Simulation summary

| formula | case | theory | remark | result |
|---|---|---|---|---|
| H/Si0.5Ge0.5(100)-(2×1) at a coverage of one H on each dimer atom | etch step (*Ge)(*Si)Ge(OH)2 + H2O(g) → (*Si)Ge(OH)3 + *GeH (H2O breaking the Ge-Ge back bond; once the site has reacted with 1 H2O), Ge centre, initial d(Ge–O) = 1.79, 1.80 Å, d(Ge–Si) = 2.40 Å, d(Ge–Ge) = 2.44 Å, breaking the bond initially 2.44 Å long, 1.22 nm² cell | RPBE//r2SCAN+rVV10 | not checked against measurements; one random arrangement of the alloy | adsorption energy before reaction (negative if bound) -0.19 eV; reaction energy (from the separated reactants to the product) 0.78 eV |
| amorphous Si3N4 with 4.3 NH2 and 4.3 NH per nm² | etch step (*N)SiF3 + HF(g) → *NH + SiF4(g) (HF breaking the last Si-N back bond, with a neighbouring group of the surface as the proton's relay; once the site has reacted with 2 HF; the site also has a dative bond to *NH2), at the Si that starts bonded to F at 1.61, F at 1.61, F at 1.63, N at 1.73 and N at 2.15 Å, whose 1.73 Å bond breaks, 1.16 nm² cell | HSE06-D3(BJ)//r2SCAN+rVV10 | not checked against measurements; one patch of a glass that a learned potential made; one site of one small amorphous model; the surface is metastable, as it has a lower form | adsorption energy before reaction (negative if bound) -0.84 eV |